Simulation summary

[rMS-RPBEl] TeAsI [P21/m], 2D sheet, 2L: ionization potential = 5.32 eV
[DFT (r2SCAN)] RuWO5 (110) surface [Amm2], 4.0 Å thick layer (remark: doubtful: a missing or small moment may come from starting with too little spin, or none): ionization potential = 7.02 eV
[sX-LDA] Ba2Ti3Se8 [C2/m], (110) surface, 13.2 Å film: ionization potential = 5.10 eV
[r²SCAN+SOC] Ga5NAs4 [Imm2], (100) surface, 5.8 Å film: ionization potential = 5.29 eV
[HSE06@PBE] Al2PN (010) surface [Cm], 5.2 Å thick layer: ionization potential = 6.12 eV
[DFT (r2SCAN)] Sr2SeBr2, S substitutional on Br (SBr) in a sheet, sublattice concentration 1/14 (remark: doubtful): ionization potential = 6.90 eV
[DFT (r2SCAN)] KGeVCl6 (11-20) surface [P312], 13.0 Å thick layer: ionization potential = 5.96 eV
[DFT-PBEsol] MnGe4Se5 [I4], (100) surface, 8.7 Å film: ionization potential = 4.13 eV
[mTASK] Li2O [P42/mnm], (001) surface, 13.8 Å film: ionization potential = 4.67 eV
[TASK] ZrSe2I2, Hf substitutional on Zr (HfZr) in a sheet, 16.7% Hf doping: ionization potential = 6.08 eV
[r²SCAN+rVV10] Ca2AlGeAs (010) surface [P21/m], 12.7 Å thick layer: ionization potential = 3.80 eV
[DFT-PBEsol] Ba3In2O4S2 [I4/mmm], (101) surface, 8.4 Å film: ionization potential = 4.62 eV
[hybrid DFT (HSE06)] MgZn2Se3 (100) surface [I-4m2], 8.1 Å thick layer: ionization potential = 6.54 eV
[PBEsol+D3(BJ)] SbSeCl [R-3m], 2D sheet, 5L (remark: doubtful): ionization potential = 6.36 eV
[optPBE-vdW] SrH4N2 [I41/amd], (001) surface, 8.2 Å film: ionization potential = 4.04 eV
[DFT-PBEsol] LuCuO3 [Pnma], (100) surface, 9.1 Å film: ionization potential = 5.98 eV
[DFT (LDA)] BiSb3S3Te3, 2D sheet: ionization potential = 5.35 eV
[HISS+SOC] InGa3AlSb5 (010) surface [Cm], 6.6 Å thick layer: ionization potential = 5.19 eV
[hybrid DFT (HSE06)] In4AlAsSb4 (010) surface [Imm2], 9.0 Å thick layer: ionization potential = 4.96 eV
[EV93] SrO2 [Cmcm], (100) surface, 10.3 Å film: ionization potential = 3.49 eV
[DFT (r2SCAN)] InAlPAs (100) surface [Pmn21], 4.1 Å thick layer: ionization potential = 5.83 eV
[hybrid DFT (HSE06)] Al2GeSe (110) surface [I-42d], 10.1 Å thick layer: ionization potential = 5.39 eV
[HSE12] Nb4GeSe8 (001) surface [F-43m], 5.2 Å thick layer: ionization potential = 5.29 eV
[DFT (r2SCAN)] CmCl3 [P63/m], (10-10) surface, 6.4 Å film: ionization potential = 7.98 eV